According to HISS, O interstitial near SiO₂ on both polar faces of Al₀.₂₅Ga₀.₇₅N (2.4 Å into the Al0.25Ga0.75N from interface 2, the N face, (000-1), of Al0.25Ga0.75N against SiO2, bonded to 2 Al + 2 Ga at charge +2, bonded to 2 Al + 1 Ga at charge -2) (remark: one site in one model; includes a wider rearrangement of the stack; the defect moves or rebonds away from this site; the same calculation in HSE06 missed its lab check) has an energy of the +2/0 transition level relative to the valence-band edge of Al₀.₂₅Ga₀.₇₅N of 1.96 eV.

According to HISS, an N dangling bond (backed by two Si and one Ga) near the interface of Si₃N₄ on the polar faces of Al₀.₂₅Ga₀.₇₅N (1.3 Å inside a-Si₃N₄, from interface 1, the metal face (0001) of Al₀.₂₅Ga₀.₇₅N against Si₃N₄) (remark: one site in one model; the carrier is trapped on other atoms nearby; the same calculation in HSE06 missed its lab check) has an energy of the 0/-1 transition level relative to the valence-band edge of Al₀.₂₅Ga₀.₇₅N of 1.70 eV.